Calculated properties

At the GGA-PBE level, the La-Co-In-Ga compound La2CoIn5Ga5 (#119) shows a mass density of 6.756 g/cm^3, a nearest-neighbor distance averaged over all atoms of 2.778 Å, an a-axis length of 4.541 Å, a c lattice constant of 30.02 Å and a mean bond length between the Co site and its 8 nearest neighbours of 2.592 Å.

At the GGA-PBEsol level, Ca2GaSi (Amm2) shows a mass density of 3.036 g/cm^3, a nearest-neighbor distance averaged over all atoms of 2.804 Å, an a-axis length of 4.054 Å, a lattice constant b of 4.390 Å, a c lattice constant of 10.94 Å and a mean bond length between the Si site and its 2 nearest neighbours of 2.515 Å.

At the GGA-PBEsol level, In4PAs2Sb (#156) shows a mass density of 5.455 g/cm^3, a nearest-neighbor distance averaged over all atoms of 2.629 Å, an a-axis length of 4.332 Å, a c lattice constant of 14.27 Å and a mean bond length between the In site and its 4 nearest neighbours of 2.663 Å.

According to GGA-PBEsol, the lanthanum zinc antimonide LaZnSb2 (#129) has a mass density of 7.392 g/cm^3, a nearest-neighbor distance averaged over all atoms of 3.003 Å, an a-axis length of 4.502 Å, a c lattice constant of 9.928 Å and a mean bond length between the Zn site and its 8 nearest neighbours of 2.975 Å.